Calculated properties

trigonal Cd$_2$Be$_2$S$_3$Se in P3m1, trigonal by DFT-PBEsol => formation energy -0.66 eV per atom
antifluorite Mg2Ge in Fm-3m by DFT-HSE06 => formation energy -0.32 eV per atom [experiment: formation enthalpy -115 kJ/mol]
Ge2AsP in I41md by DFT-PBEsol => formation energy 0.01 eV per atom
cubic IrPtTiMg in F$\bar{4}$3m, cubic by DFT-HSE06 => formation energy -0.89 eV per atom
tetragonal Ag$_2$Ti in P4/nmm, tetragonal by AM05 (remark: doubtful: it includes the strain energy of another functional's geometry) => formation energy -0.04 eV per atom
Cs2SiP2 in Ibam by MS-PBEl => formation energy -0.53 eV per atom
Y2ZrO3 in I4/mmm by DFT-PBEsol => formation energy -2.77 eV per atom
PbSbO2F in P21/m by DFT (LDA) (remark: doubtful: it includes the strain energy of another functional's geometry) => formation energy -1.87 eV per atom
WMoSiGe3 in Amm2 by DFT-HSE06 (remark: doubtful: it includes the strain energy of another functional's geometry) => formation energy -0.14 eV per atom
monoclinic Bi$_3$Al$_2$Ga$_3$Sb$_2$ in C2, monoclinic by DFT-HSE06 => formation energy -0.12 eV per atom
CaYIr3Rh in R3m by r2SCAN+SOC => formation energy -0.71 eV per atom
tetragonal In$_2$CuPdAu$_2$ in P$\bar{4}$m2, tetragonal by DFT-PBEsol => formation energy -0.09 eV per atom
tetragonal Au$_2$RuY$_3$ in P4/mmm, tetragonal by DFT-r2SCAN => formation energy -0.77 eV per atom
AuGaTe2 in I-42d by AM05 => formation energy -0.20 eV per atom
LuAu4In in Cmmm by DFT-r2SCAN => formation energy -0.56 eV per atom
rhombohedral AgKF$_2$ in R$\bar{3}$m, rhombohedral by BEEF-vdW => formation energy -2.02 eV per atom
ZnK₂MgH₂F₄ in I4/mmm, tetragonal by DFT-HSE06 => formation energy -2.13 eV per atom
orthorhombic ZnSiO$_3$ (zinc metasilicate) in Amm2, orthorhombic by MACE-MPA-0+D3(BJ) (machine-learned potential) => formation energy -2.34 eV per atom [experiment: ZnSiO3 (phase not stated): formation enthalpy -1263 kJ/mol (298 K)]
triclinic Al$_2$ZnSeTe$_3$ in P1, triclinic by DFT-HSE06 => formation energy -0.69 eV per atom
RuRh2Pd in P4/mmm by mBEEF => formation energy 0.03 eV per atom
trigonal Co$_3$Fe$_2$Ge in P$\bar{3}$m1, trigonal by MACE-MPA-0 (machine-learned potential) => formation energy -0.13 eV per atom
V₂Cs₂TeSSe₄ in P1, triclinic by MACE-MPA-0 (machine-learned potential) => formation energy -0.84 eV per atom
trigonal SnInZnMg in P3m1, trigonal by PET-MAD-S 1.6 (machine-learned potential) => formation energy 0.02 eV per atom
tetragonal InAg$_2$Y$_3$ in P4/mmm, tetragonal by optB88-vdW (remark: doubtful: it includes the strain energy of another functional's geometry) => formation energy -0.44 eV per atom
orthorhombic NiTaB$_4$ in Cmmm, orthorhombic by DFT-HSE06 (remark: doubtful: it includes the strain energy of another functional's geometry) => formation energy -0.29 eV per atom
trigonal NiRu$_2$ in P$\bar{3}$m1, trigonal by DFT-PBEsol => formation energy 0.15 eV per atom
triclinic PtTeClF in P$\bar{1}$, triclinic by vdW-DF-cx => formation energy -0.93 eV per atom
MgCu2SiTe3Se in Cm by SCAN (remark: doubtful: it includes the strain energy of another functional's geometry) => formation energy -0.37 eV per atom
monoclinic C$_2$H$_3$AgClN in P2$_1$/m, monoclinic by r2SCAN+D3(BJ) => formation energy -0.10 eV per atom
BeMg3Te4 in Cm by SevenNet-l3i5 (machine-learned potential) => formation energy -0.72 eV per atom
tetragonal AgAlSe$_2$ (silver aluminum diselenide) in P$\bar{4}$m2, tetragonal by DFT-r2SCAN => formation energy -0.71 eV per atom
Ti6CSb in R-3 by optB88-vdW => formation energy -0.42 eV per atom